{"formula": "single Zr atom on suspended single-layer 1T-ZrS₂ with one V_S in the top face", "xc": "rev-vdW-DF2 on r2SCAN+rVV10 geometries", "remark": "not checked against measurements", "barrier to cross the sheet from its most stable binding site [eV]": 2.11}